- Zr35N36 in P-6m2, hexagonal, dilute limit of O doping: DFT (r2SCAN) heat of solution of O on N's site -3.10 eV, heat of solution of O on N's site at saturation 1.11 eV, change of volume by one atom of O on N's site -0.2 Å³
- Ta3TiLiN5 in Cmcm, orthorhombic, dilute limit of O doping: DFT (r2SCAN) heat of solution of O on N's site -4.48 eV, heat of solution of O on N's site at saturation 0.55 eV, change of volume by one atom of O on N's site 0.5 Å³